{"compound": "transition state 1 of the GeCl2(OH)-OGeH3 + OH⁻ reaction in water (Ge–O scission, cluster model of GeO2)", "system": "3 further explicit waters, etchant at 1 mol/L, associative path; at this point: Ge-O forms and 2 H transfers", "method": "B3LYP-D4/C-PCM", "Ge-O bond distance (bond to the leaving group) [angstrom]": 1.774, "abs(ν_imag) [1/cm]": 712, "incipient Ge–O bond length [angstrom]": 2.213, "∠(forming bond, bond to LG) [°]": 81}
{"compound": "the first transition state in the aqueous cleavage of the Ge-O bond of Ge(OH)2F-OSiH3 (a cluster model of SiGe's oxide) by water", "system": "3 further explicit waters, in pure water, associative path; at this point: Ge-O forms", "method": "B3LYP-D4/C-PCM", "Ge-O bond distance (bond to the leaving group) [angstrom]": 1.750, "abs(ν_imag) [1/cm]": 44, "incipient Ge–O bond length [angstrom]": 3.222, "∠(forming bond, bond to LG) [°]": 75}
{"compound": "first transition state in the aqueous cleavage of the Ge-O bond of Ge(OH)F2-OGe(OH)3 (a cluster model of GeO2) by acid hydrolysis with H3O⁺", "system": "3 further explicit waters, etchant at 1 mol/L, associative path; at this point: Ge-O forms", "method": "B3LYP-D4/C-PCM", "Ge-O bond distance (bond to the leaving group) [angstrom]": 1.743, "abs(ν_imag) [1/cm]": 47, "incipient Ge–O bond length [angstrom]": 2.975, "∠(forming bond, bond to LG) [°]": 77}
{"compound": "third transition state in the aqueous cleavage of the Ge-O bond of Ge(OH)2F-OGe(OH)3 (a cluster model of GeO2) by water", "system": "3 further explicit waters, in pure water, associative path; at this point: H transfer", "method": "B3LYP-D4/C-PCM", "Ge-O bond distance (bond to the leaving group) [angstrom]": 1.935, "abs(ν_imag) [1/cm]": 504}
{"compound": "the first transition state in the aqueous cleavage of the Ge-O bond of Ge(OH)3-OSiH3 (a cluster model of SiGe's oxide) by Cl⁻", "system": "3 further explicit waters, etchant at 1 mol/L, associative path; at this point: Ge-Cl forms", "method": "B3LYP-D4/C-PCM", "Ge-O bond distance (bond to the leaving group) [angstrom]": 1.818, "abs(ν_imag) [1/cm]": 76, "incipient Ge–Cl bond length [angstrom]": 2.776, "∠(forming bond, bond to LG) [°]": 172}
{"compound": "the first transition state in the aqueous cleavage of the Ge-O bond of Ge(OH)2F-OSiH3 (a cluster model of SiGe's oxide) by HF with H3O⁺", "system": "3 further explicit waters, etchant at 1 mol/L, its parts already together, associative path; at this point: Ge-F forms and H transfer", "method": "B3LYP-D4/C-PCM", "Ge-O bond distance (bond to the leaving group) [angstrom]": 1.747, "abs(ν_imag) [1/cm]": 133, "incipient Ge–F bond length [angstrom]": 2.439, "∠(forming bond, bond to LG) [°]": 81}
{"compound": "fourth transition state in the aqueous cleavage of the Ge-O bond of GeF3-OSiH3 (a cluster model of SiGe's oxide) by HF", "system": "3 further explicit waters, etchant at 1 mol/L, associative path; at this point: H transfer", "method": "B3LYP-D4/C-PCM", "Ge-O bond distance (bond to the leaving group) [angstrom]": 2.038, "abs(ν_imag) [1/cm]": 470}
{"compound": "intermediate in the aqueous cleavage of the Ge-O bond of Ge(OH)3-OSiH3 (a cluster model of SiGe's oxide) by water (helped by NH3)", "system": "3 further explicit waters, etchant at 1 mol/L, associative path; at this point: adduct", "method": "B3LYP-D4/C-PCM", "Ge-O bond distance (bond to the leaving group) [angstrom]": 1.902}